[hybrid DFT (HSE06)] a Ge dangling bond (backed by three Ge) near the interface of Al2O3 on Ge(001), 0.7 Å into the Ge from interface 1, the upper (001) face of Ge against Al2O3, total charge 0, reaction: among the atoms of Ge• + HF, a step that breaks Ge-Ge and O-H and forms Ge-H and Ge-O (remark: one path at one site in one model; not checked against measurements): reaction energy (final less initial state) = 1.80 eV
[HISS] O₂Si≡Si• centre near the SiO2/Si(110) interface, 1.4 Å into the amorphous SiO2 from interface 1, total charge 0, reaction: Si-H → H in one of that atom's back bonds (remark: one path at one site in one model; the bonds that change differ from those named; the same calculation in HSE06 missed its lab check): reaction energy (final less initial state) = 1.93 eV
[RPBE] a Si dangling bond (backed by three C) near the interface of SiO2 on the polar faces of 4H-SiC (model 2), 0.7 Å into the 4H-SiC from interface 1, the Si face, (0001), of 4H-SiC against SiO2, total charge 0, reaction: Si• + H2 → Si-H + H (remark: one path at one site in one model; the end is hardly a minimum; the same calculation in HSE06 missed its lab check): reaction energy (final less initial state) = 0.70 eV
[HISS] a regular O atom near the interface of amorphous Al2O3 on β-Ga2O3(-201), 5.4 Å into the amorphous Al2O3 from interface 2, total charge +1, reaction: O-H → H on another O, sought towards the channel's middle (remark: one path at one site in one model; the reactants have a lower arrangement; the products have a lower arrangement; not checked against measurements): reaction energy (final less initial state) = 0.51 eV